First-principles data

Sn2TiSe6 (No. 148), neutral antisite Sn on the Se sublattice, 36-atom cell, μ_i = μ_i(pure element)
functional: PBE+D3(BJ)
defect formation energy: -0.47 eV

VBrCl (No. 8), neutral antisite Cl on the Br sublattice, 36-atom cell, μ_i = μ_i(pure element)
functional: PET-OMat-S+D3(BJ) (machine-learned potential)
remark: doubtful: it relaxed to a cell whose proportions differ from the given one's by over 8%
defect formation energy: -0.49 eV

Cu2SO4 (Fddd), neutral S-on-Cu antisite, 28-atom cell, from the pure elements
functional: rVV10
defect formation energy: 0.95 eV

A-type La2O3, neutral native La interstitial, supercell of 30 atoms, under lanthanum-rich conditions
functional: LDA
remark: doubtful: it includes the strain energy of another functional's geometry
defect formation energy: 4.23 eV

MoNbTi2N4 (No. 156), neutral vacancy on the N sublattice (next to 6 Ti), 32-atom cell, μ_i = μ_i(pure element)
functional: rev-vdW-DF2
remark: doubtful: it includes the strain energy of another functional's geometry
defect formation energy: 3.88 eV

YGaAl2N4 (P3m1), neutral N vacancy (next to 3 Al and 1 Ga), 32-atom cell, from the pure elements
functional: revPBE
remark: doubtful: it includes the strain energy of another functional's geometry
defect formation energy: 4.78 eV

Na2ThF6 (P-62m), neutral Na vacancy, 27-atom cell, from the pure elements
functional: PBEsol
defect formation energy: 6.48 eV

ordered Hf0.5Zr0.5S2 (No. 164), neutral vacancy on the Hf sublattice, 24-atom supercell at +1.5% equibiaxial strain parallel to (0001), pure elements as reservoirs
functional: vdW-DF-cx
defect formation energy: 7.48 eV

C15 LaRu2 (Fd-3m), neutral Ru vacancy, 24-atom cell, Ru-rich
functional: LDA
defect formation energy: 1.06 eV

HAlO2 (No. 36), neutral vacancy on the H sublattice, 32-atom supercell at +0.8% equibiaxial strain parallel to (010), pure elements as reservoirs
functional: PBE+D3
remark: doubtful: it includes the strain energy of another functional's geometry
defect formation energy: 3.17 eV

AlGaIn2O6 (No. 187), neutral native In interstitial, 30-atom cell, μ_i = μ_i(pure element)
functional: PBE+D3(BJ)
remark: doubtful: it includes the strain energy of another functional's geometry
defect formation energy: 7.00 eV

B3 BeSe, neutral interstitial H atom, supercell of 54 atoms, under selenium-rich conditions
functional: PBEsol
defect formation energy: 2.51 eV

rhombohedral Bi (R-3m), neutral H interstitial, 32-atom cell, from the pure elements
functional: LDA
remark: doubtful: it includes the strain energy of another functional's geometry
defect formation energy: 0.63 eV

SnMg2SiN4 (No. 82), neutral native Sn interstitial, 32-atom cell, μ_i = μ_i(pure element)
functional: PET-OMat-S+D3(BJ) (machine-learned potential)
defect formation energy: 7.50 eV

VTaAl2O8 (No. 8), neutral vacancy on the Al sublattice (site 1 of 2), 36-atom cell, μ_i = μ_i(pure element)
functional: r2SCAN
remark: doubtful: it includes the strain energy of another functional's geometry
defect formation energy: 13.44 eV

NbHfS4 (No. 164), neutral vacancy on the Hf sublattice, 24-atom cell, μ_i = μ_i(pure element)
functional: PBE+D3(BJ)
defect formation energy: 8.46 eV